the reaction HCOOH* → COOH* + H* on Rh(111) precovered with 6.0 Cl per nm², 1.01 nm² cell by RPBE//rev-vdW-DF2 (remark: not checked against measurements) → reaction energy (each species adsorbed separately) -0.10 eV
anatase TiO2 supercell of 24 formula units with 2 Ti replaced by Al and 1 O vacancy, lowest arrangement found, stress-free, space group P2/m by r²SCAN+rVV10 (remark: not checked against measurements) → mean bond length of Ti 1.938 Å, effective coordination number of Ti 5.8, mean bond length of Al 1.840 Å, effective coordination number of Al 4.9
amorphous InGaZnO4 of low density (4.75 g/cm³), O atom (of a hydroxyl; neighbours Ga at 1.98 Å (which has 4 O), In at 2.32 Å (5 O); H at 0.962 Å; 0.96 Å from the defect) at interstitial H (charge -1; as a hydroxyl; nearest metals Ga at 2.6 Å, In at 2.9 Å, In at 3.0 Å, Ga at 3.8 Å and Zn at 3.8 Å) by r²SCAN ΔSCF (remark: a learned potential made the glass; metals trap two of the electrons, and in HSE06 such forms are almost never as stable as charge +1; without the cell's charged background, about 0.2 eV higher per unit of positive charge) → core-level O 1s binding-energy shift (relative to its element's mean in the defect-free film) 0.48 eV
Rh2Ge in Pnma, r2SCAN structure, axes b < a < c by LAK + Boltzmann transport with a constant mean free path (remark: not checked against measurements) → transverse orbital magnetoresistance Δρ/ρ (averaged over three axes, with field times mean free path at 100 T nm) 2.8 %, transverse orbital magnetoresistance Δρ/ρ (averaged over three axes, with field times mean free path at 1000 T nm) 63 %, longitudinal orbital magnetoresistance Δρ/ρ (averaged over three axes, with field times mean free path at 100 T nm) 1.2 %, longitudinal orbital magnetoresistance Δρ/ρ (averaged over three axes, with field times mean free path at 1000 T nm) 21 %
the reactant complex of the gas-phase reaction MoOCl4 + Si(NH2)(OSiH3)3 → MoO(NHSi(OSiH3)3)Cl3 + HCl, singlet; second reactant: a molecular model of an amino group on oxide; surface modeled: silicon oxynitride by r²SCAN-D4//ωB97X-D3(BJ) (remark: not checked against measurements) → enthalpy at 298 K relative to the separated reactants -73.6 kJ/mol
one Co adatom on free-standing monolayer h-BN with a four-atom hole (one N and its three neighbours) whose 6 rim atoms are replaced by O, where it lands by r²SCAN+rVV10 (remark: this method missed its lab check) → distance from the sheet's mid-plane 1.64 Å
gaseous In(OSiH3), name: (siloxo)indium by binary-encounter-Bethe (BEB) theory on Hartree-Fock orbitals with an ωB97M-V threshold (remark: not checked against measurements) → total electron-impact ionization cross section at 70 eV 9.43 Å², total electron-impact ionization cross section at 100 eV 9.21 Å², total electron-impact ionization cross section at 200 eV 7.47 Å², total electron-impact ionization cross section at 500 eV 4.54 Å², total electron-impact ionization cross section at 1000 eV 2.80 Å²
gaseous GeH(NH2)2, name: diamidohydridogermanium by binary-encounter-Bethe (BEB) theory on Hartree-Fock orbitals with an ωB97M-V threshold (remark: not checked against measurements) → total electron-impact ionization cross section at 50 eV 8.61 Å², total electron-impact ionization cross section at 70 eV 8.98 Å², total electron-impact ionization cross section at 100 eV 8.64 Å², total electron-impact ionization cross section at 200 eV 6.75 Å², total electron-impact ionization cross section at 500 eV 3.91 Å², total electron-impact ionization cross section at 1000 eV 2.36 Å²
amorphous In-Ga-Zn oxide (In:Ga:Zn = 3:1:2), metal atom (of those within 4 Å) whose 1s level changes most at an O vacancy (charge +2) by LAK on r²SCAN geometries (remark: such values missed their lab check, which had only other elements; a learned potential made the glass; some sites include a lasting rearrangement of the glass) → size of the quadrupole coupling C_Q of ¹¹⁵In (mean over 12 sites where that is In) 288 MHz, size of the quadrupole coupling C_Q of ¹¹⁵In (lowest of 12 sites where that is In) 163 MHz, size of the quadrupole coupling C_Q of ¹¹⁵In (highest of 12 sites where that is In) 402 MHz, scatter (1σ) of the size of the quadrupole coupling C_Q of ¹¹⁵In (over 12 sites where that is In) 79 MHz, size of the quadrupole coupling C_Q of ¹¹⁵In (mean over the 4 sites where it's bonded to 4 O) 266 MHz, size of the quadrupole coupling C_Q of ¹¹⁵In (mean over the 8 sites where it's bonded to 5 O) 298 MHz
amorphous In-Ga-Zn oxide (In:Ga:Zn = 4:1:1), In atom (bonded to 5 O; 3.59 Å from the defect) at an O vacancy holding two H (charge +2; as one H on metal and a hydroxyl; the missing O was bonded to 4 In; nearest metals In at 2.1 Å, In at 2.2 Å, In at 2.3 Å, In at 2.7 Å and In at 3.6 Å) by DFT (r2SCAN) (remark: not checked against measurements; a learned potential made the glass; includes a lasting rearrangement of the glass; without the cell's charged background, about 0.2 eV higher per unit of positive charge; with the core hole its sign may differ) → initial-state In 1s binding-energy shift (relative to its element's mean in the defect-free film) 0.66 eV, initial-state In 1s binding-energy shift (relative to the same atom without the defect) 0.13 eV
bimolecular gas-phase addition step H2 + RuO4 → RuO2(OH)2 by ωB97X-D3(BJ) → Hirshfeld charge on the Ru in the first reactant 1.07 e, H-H distance (reacting bond in the second reactant) 0.76 Å, H-H Mayer bond order (reacting bond in the second reactant) 1.00
the gas-phase dissociation Hf(OH)2 → Hf(OH) + OH by CCSD(T)//ωB97X-D3(BJ) (remark: not checked against measurements) → bond dissociation energy at 0 K 5.67 eV
gaseous IrBr(CO)3, name: bromotricarbonyliridium by ωB97M-V//ωB97X-D3(BJ) (remark: not checked against measurements) → vertical ionization energy 8.99 eV, adiabatic ionization energy 8.81 eV, vertical electron affinity 1.33 eV, adiabatic electron affinity 1.58 eV, anion vertical detachment energy 2.03 eV
amorphous phase of In-Ga-Zn-O with 1:3:2 cation stoichiometry, O atom (bonded to 3 Ga; 3.75 Å from the defect) at an O vacancy holding two H (charge 0; as two H on metals; the missing O was bonded to 2 Ga and 1 Zn; nearest metals Ga at 1.7 Å, Zn at 2.0 Å, Ga at 2.0 Å, Ga at 3.1 Å and In at 3.4 Å) by HSE06 on r²SCAN geometries (remark: such values missed their lab check; a learned potential made the glass) → quadrupole coupling C_Q of ¹⁷O 6.67 MHz
gas-phase reaction GaH2Et → GaH3 + C2H4 by transition-state theory on r²SCAN-D4//PBE0-D3(BJ) (remark: not checked against measurements; the saddle lies below the separated products) → log10 of the high-pressure rate constant in s⁻¹ (200 °C) -0.9, log10 of the high-pressure rate constant in s⁻¹ (300 °C) 1.4, log10 of the high-pressure rate constant in s⁻¹ (400 °C) 3.1
the gas-phase dissociation CHF2CN → CF2CN + H, parent molecule: difluoroacetonitrile by PBE0-D3(BJ)//ωB97X-D3(BJ) (remark: not checked against measurements) → bond dissociation energy at 0 K 3.82 eV